Computed values

crystal  symmetry  case  theory  remark  density of states N(E) averaged over approximately E_F ± 0.2 eV [states/eV per atom]
YTaAs  I4/mmm  +1.5% biaxial strain in the (001) plane  HSE06  doubtful: the k-mesh, or the interpolation on it, may be too coarse  0.513
ordered Hg₀.₅Zn₀.₅SnBi₂  #82  -  PBEsol  -  0.141